CuBa (space group R-3m, rhombohedral), neutral Cu vacancy (VCu), 28-atom cell, Ba-rich by r²SCAN → energy of formation 0.31 eV
Ta4CN (space group C2/m, monoclinic), neutral C vacancy (VC), 36-atom cell, from the pure elements by PET-OMat-S (machine-learned potential) → energy of formation 2.32 eV
Cs4O5At (space group I4, tetragonal), neutral O vacancy (VO) (site 2 of 2), 30-atom cell, from the pure elements by r²SCAN → energy of formation 0.51 eV
InSb2O4Br (space group P4/mmm, tetragonal), neutral In vacancy (VIn), 32-atom cell, from the pure elements by GGA-PBEsol → energy of formation 5.86 eV
Mo2CeCSi2 (space group P4/mmm, tetragonal), neutral Si vacancy (VSi), 24-atom cell, from the pure elements by GGA-PBEsol → energy of formation 2.61 eV
Cr2Ti6C3N5 (space group P1, triclinic), neutral C vacancy (VC) (site 1 of 3), 32-atom cell, from the pure elements by r²SCAN → energy of formation 1.23 eV
Sc7Ga3N2 (space group Cmmm), neutral N vacancy, 24-atom cell, from the pure elements by HSE06 (remark: doubtful: it includes the strain energy of another functional's geometry) → energy of formation 5.02 eV
TaTi2Sc3N6 (space group C2/m, monoclinic), neutral Ti vacancy (VTi), 36-atom cell, from the pure elements by GGA-PBEsol → energy of formation 4.07 eV
Sc2LaMg9 (space group C2/m, monoclinic), neutral Sc vacancy (VSc), 36-atom cell, from the pure elements by AM05 (remark: doubtful: it includes the strain energy of another functional's geometry) → energy of formation 1.97 eV
Cu3Ti4O12 (space group Im-3, cubic), neutral O interstitial (O_i), 38-atom cell, from the pure elements by MACE-MPA-0 (machine-learned potential) → energy of formation 1.53 eV
Bi2Ba2Se5 (space group P-3m1, trigonal), neutral Ba vacancy (VBa), 36-atom cell, from the pure elements by r2SCAN+D3(BJ) → energy of formation 6.37 eV
Zn5HgSe6 (space group R3, rhombohedral), neutral Zn interstitial (Zn_i), 24-atom cell, from the pure elements by r²SCAN → energy of formation 2.05 eV
Ga3ZnCu4Ca2 (space group P-4m2, tetragonal), neutral Ga vacancy (VGa) (5-fold site), 30-atom cell, from the pure elements by HSE06 (remark: doubtful: it includes the strain energy of another functional's geometry) → energy of formation 1.18 eV
Mo3S3Se2Te (space group P1, triclinic), neutral O interstitial (O_i), 36-atom cell, from the pure elements by SCAN+rVV10 (remark: doubtful: it includes the strain energy of another functional's geometry) → energy of formation 0.96 eV
Pt4La3Ge4 (space group Immm, orthorhombic), neutral Ge vacancy (VGe) (5-fold site), 33-atom cell, from the pure elements by GGA-PBEsol → energy of formation 2.45 eV
YLuSc2O6 (space group R3), neutral Lu vacancy, 40-atom cell, from the pure elements by PET-OMat-S (machine-learned potential) → energy of formation 13.12 eV
Zr2Hf2S5Te3 (space group P1, triclinic), neutral S vacancy (VS) (site 2 of 5), 24-atom cell, from the pure elements by HSE06+D3(BJ) (remark: doubtful: it includes the strain energy of another functional's geometry) → energy of formation 4.70 eV
Zn2BaGeSi (space group I4mm, tetragonal), neutral Ge vacancy (VGe), 25-atom cell, from the pure elements by r²SCAN → energy of formation 1.77 eV
AlIn4P2Sb3 (space group P1, triclinic), neutral H interstitial (H_i), 30-atom cell, from the pure elements by MACE-MPA-0 (machine-learned potential) → energy of formation 0.47 eV
Pt2Ta (space group Immm, orthorhombic), neutral Pt vacancy (VPt), 27-atom cell, Ta-rich by r²SCAN → energy of formation 1.29 eV
Ga6P5As (space group P2, monoclinic), neutral Ga vacancy (VGa) (next to 1 As and 3 P), 24-atom cell, from the pure elements by LDA → energy of formation 3.92 eV
AlCu2Ca (space group R-3m, rhombohedral), neutral Cu interstitial (Cu_i), 32-atom cell, from the pure elements by r2SCAN+D3(BJ)-ATM (remark: doubtful: it includes the strain energy of another functional's geometry) → energy of formation 0.68 eV
NaBa3NbO6 (space group R-3c), neutral Ba interstitial, 44-atom cell, from the pure elements by SevenNet-0+D3(BJ) (machine-learned potential) → energy of formation 2.15 eV
GaIn7Te2Se6 (space group P3m1, trigonal), neutral Ga antisite on the Se site (GaSe) (site 6 of 6), 48-atom cell, from the pure elements by GAM (remark: doubtful: it includes the strain energy of another functional's geometry) → energy of formation 2.88 eV